Simulation summary

ε-In2S3 by r2SCAN+rVV10 => energy relative to the C2/m structure -15.93 meV/atom
alpha-Ga2O3 (space group R-3c) by PBEsol+D3(BJ) (remark: doubtful: it includes the strain energy of another functional's geometry) => energy relative to the C2/m structure -64.44 meV/atom
monoclinic AlNbO4 (space group P2/c) by SCAN (remark: doubtful: it includes the strain energy of another functional's geometry) => energy relative to the C2/m structure 14.34 meV/atom
orthorhombic MoAs2 (space group Cmc21) by DFT (LDA) (remark: doubtful: it includes the strain energy of another functional's geometry) => energy relative to the C2/m structure 42.48 meV/atom